| Compound | Space group | Method | Result |
|---|---|---|---|
| Rb₂ThS₃ | C2/m | r²SCAN+rVV10 shifted to the HSE06 gap | refractive index at 589 nm normal to the ab plane 2.11; n (E ∥ b, λ = 589 nm) 2.19; na(589 nm) 2.19 |
| Cs₂Cu₂HfS₄ | C2/m | r²SCAN shifted to the HSE06 gap | refractive index at 589 nm normal to the ab plane 2.44; n (E ∥ b, λ = 589 nm) 2.79; na(589 nm) 3.02 |
| Ca₂InSbO₆ | P2₁/c | r²SCAN shifted to the HSE06 gap | refractive index (589 nm, nearly ⊥ ab plane) 1.94; n (E ∥ b, λ = 589 nm) 1.95; principal refractive index at 589 nm (8° from a) 1.96 |
| CuNO₃ | R3̄c | r²SCAN shifted to the HSE06 gap | ordinary refractive index at 589 nm 4.28; index of refraction for c-polarized light (589 nm) 2.74 |
| CoB₄O₇ | Cmcm | r²SCAN+U shifted to the HSE06 gap | na(589 nm) 1.75; n (E ∥ b, λ = 589 nm) 1.75; index of refraction for c-polarized light (589 nm) 1.78 |
| CsK₂B₄PO₁₀ | P1̄ | r²SCAN shifted to the HSE06 gap | refractive index (589 nm, 20° from c) 1.54; n (λ = 589 nm, E at 24° to b) 1.58; refractive index at 589 nm nearly normal to the bc plane 1.58 |
| Cs₂YbF₅ | C2/m | r²SCAN shifted to the HSE06 gap | refractive index (589 nm, 58° from c) 1.42; n (E ∥ b, λ = 589 nm) 1.43; principal refractive index at 589 nm (28° from a) 1.43 |
| SrO₃ | Aea2 | r²SCAN shifted to the HSE06 gap | na(589 nm) 1.68; n (E ∥ b, λ = 589 nm) 1.74; index of refraction for c-polarized light (589 nm) 1.66 |
| K₂MnCl₂F₄ | I4/mmm | r²SCAN+U shifted to the HSE06 gap | ordinary refractive index at 589 nm 1.57; index of refraction for c-polarized light (589 nm) 1.95 |
| Cs₄P₃ | Cmcm | r²SCAN+rVV10 shifted to the HSE06 gap | na(589 nm) 2.15; n (E ∥ b, λ = 589 nm) 2.49; index of refraction for c-polarized light (589 nm) 3.00 |
| C10H12S3 | C2/m | r²SCAN+rVV10 shifted to the HSE06 gap | refractive index (589 nm, 53° from c) 1.68; principal refractive index at 589 nm (18° from a) 2.10; n (E ∥ b, λ = 589 nm) 3.12 |
| BaCeW2N6 | Amm2 | r²SCAN shifted to the HSE06 gap | na(589 nm) 3.69; n (E ∥ b, λ = 589 nm) 4.22; index of refraction for c-polarized light (589 nm) 3.75 |
| K₃PmHo₂Se₆ | C2/m | r²SCAN+rVV10 shifted to the HSE06 gap | refractive index at 589 nm normal to the ab plane 2.31; n (E ∥ b, λ = 589 nm) 2.49; na(589 nm) 2.49 |
| Zn₃InAlO₆ | R3m | r²SCAN shifted to the HSE06 gap | ordinary refractive index at 589 nm 1.92; index of refraction for c-polarized light (589 nm) 1.91 |
| CaCoTeO₆ | C2 | r²SCAN+U shifted to the HSE06 gap | refractive index (589 nm, 17° from c) 2.06; principal refractive index at 589 nm (18° from a) 2.30; n (E ∥ b, λ = 589 nm) 2.38 |
| CdGaAlS4 | I-4 | r²SCAN shifted to the HSE06 gap | ordinary refractive index at 589 nm 2.34; index of refraction for c-polarized light (589 nm) 2.32 |